{"formula": "rhombohedral AlSnS2", "sg": "R-3m, no. 166", "case": "neutral vacant Al site, 28-atom host supercell", "xc": "DFT-r2SCAN", "remark": "doubtful: the average over energy may be far from the value at the Fermi level itself, and can even change the other way", "N(E) within ~0.4 eV of E_F [states/eV per atom]": 0.074}
{"formula": "Ag8CuIn3", "sg": "P3m1", "case": "neutral Ag vacancy (site 6 of 8), 48-atom cell", "xc": "DFT-PBEsol", "N(E) within ~0.4 eV of E_F [states/eV per atom]": 0.303}
{"formula": "Ti3Co4Al", "sg": "P4/mmm", "case": "Sn substituting for Al, 1 in 4", "xc": "r2SCAN+rVV10", "N(E) within ~0.4 eV of E_F [states/eV per atom]": 0.392, "spin polarization P close to the Fermi level [%]": 83.02, "total spin magnetic moment of the cell [μ_B]": 12.79, "max. atomic spin moment m_s [μ_B]": 1.230}
{"formula": "monoclinic La2Ir2Ni", "sg": "C2/m, no. 12", "case": "neutral vacant Ir site, 30-atom host supercell", "xc": "r2SCAN+SOC", "N(E) within ~0.4 eV of E_F [states/eV per atom]": 0.656}
{"formula": "orthorhombic WVS3Se", "sg": "Imm2, no. 44", "case": "neutral Se on the W site, 24-atom host supercell", "xc": "r2SCAN+D3(BJ)", "N(E) within ~0.4 eV of E_F [states/eV per atom]": 0.258, "spin polarization P close to the Fermi level [%]": -25.31, "total spin magnetic moment of the cell [μ_B]": 3.903, "max. atomic spin moment m_s [μ_B]": 1.008}
{"formula": "orthorhombic NbW3S6Se2", "sg": "Imm2, no. 44", "xc": "r2SCAN+D3(BJ)", "remark": "doubtful", "N(E) within ~0.4 eV of E_F [states/eV per atom]": 0.254}
{"formula": "ZrPdAs", "sg": "P31m", "xc": "DFT-HSE06", "N(E) within ~0.4 eV of E_F [states/eV per atom]": 0.508}
{"formula": "Ti6PtAu", "sg": "Pm-3", "case": "neutral Au vacancy, 32-atom cell", "xc": "DFT-r2SCAN", "N(E) within ~0.4 eV of E_F [states/eV per atom]": 1.124}
{"formula": "β1-Cu3Al", "sg": "Fm-3m", "xc": "r2SCAN+SOC", "N(E) within ~0.4 eV of E_F [states/eV per atom]": 0.257}
{"formula": "tetragonal SrLaNiO4", "sg": "I4mm, no. 107", "case": "substitutional Cd impurity at the Ni site, 1/5 substitution", "xc": "r2SCAN+rVV10", "N(E) within ~0.4 eV of E_F [states/eV per atom]": 0.102, "spin polarization P close to the Fermi level [%]": 95.73, "total spin magnetic moment of the cell [μ_B]": 3, "max. atomic spin moment m_s [μ_B]": 0.787}
{"formula": "W3SnS4Se4", "sg": "Pm", "case": "P substituting for S (site 1 of 4), 1 in 8", "xc": "rev-vdW-DF2", "N(E) within ~0.4 eV of E_F [states/eV per atom]": 0.323}
{"formula": "MoVS4", "case": "freestanding sheet", "xc": "HISS", "N(E) within ~0.4 eV of E_F [states/eV per atom]": 0.241}
{"formula": "tetragonal Rb2NaMgF6", "sg": "I4/mmm, no. 139", "case": "substitutional Ba impurity at the Rb site, 1/6 substitution", "xc": "r2SCAN+D4", "N(E) within ~0.4 eV of E_F [states/eV per atom]": 1.316}
{"formula": "Au2Ag2In", "sg": "R3m", "xc": "r2SCAN+D3(BJ)-ATM", "N(E) within ~0.4 eV of E_F [states/eV per atom]": 0.304}
{"formula": "tetragonal VPt12Pd3", "sg": "P4/mmm, no. 123", "xc": "r2SCAN+SOC", "N(E) within ~0.4 eV of E_F [states/eV per atom]": 1.233}
{"formula": "tetragonal ZrVAg", "sg": "P4/nmm, no. 129", "case": "substitutional Nb impurity at the vanadium site, 1/8 substitution", "xc": "r2SCAN+SOC", "N(E) within ~0.4 eV of E_F [states/eV per atom]": 0.863}
{"formula": "triclinic V2Ga3", "sg": "P-1, no. 2", "xc": "DFT-PBEsol", "N(E) within ~0.4 eV of E_F [states/eV per atom]": 0.510}
{"formula": "monoclinic HfZrTa2Se8", "sg": "Cm, no. 8", "case": "substitutional Nb impurity at the Ta site (site 2 of 2), 1/4 substitution", "xc": "DFT-r2SCAN", "N(E) within ~0.4 eV of E_F [states/eV per atom]": 0.400}
{"formula": "Pt9Zn2Sn", "sg": "P4/mmm", "xc": "DFT (LDA)", "N(E) within ~0.4 eV of E_F [states/eV per atom]": 0.710}
{"formula": "monoclinic TiSi2", "sg": "C2/c, no. 15", "xc": "r2SCAN+SOC", "N(E) within ~0.4 eV of E_F [states/eV per atom]": 0.263}
{"formula": "tetragonal Y2MnCuC", "sg": "P4/mmm, no. 123", "xc": "BEEF-vdW", "remark": "not the ground state", "N(E) within ~0.4 eV of E_F [states/eV per atom]": 0.799, "spin polarization P close to the Fermi level [%]": -40.07, "max. atomic spin moment m_s [μ_B]": 2.472}
{"formula": "MoWRu5Cu", "sg": "Amm2", "xc": "DFT-HSE06", "N(E) within ~0.4 eV of E_F [states/eV per atom]": 0.551, "mixing enthalpy with respect to Amm2 W2Ru5Cu and Amm2 Mo2Ru5Cu [meV/atom]": 0.347}
{"formula": "tetragonal Zr4CN3", "sg": "P4/mmm, no. 123", "case": "substitutional B impurity at the C site, 1/4 substitution", "xc": "SOGGA11", "N(E) within ~0.4 eV of E_F [states/eV per atom]": 0.293}
{"formula": "9R-BaRuO3", "case": "substitutional Pt impurity at the Ru site (site 1 of 2), 1/6 substitution", "xc": "TM", "N(E) within ~0.4 eV of E_F [states/eV per atom]": 0.578}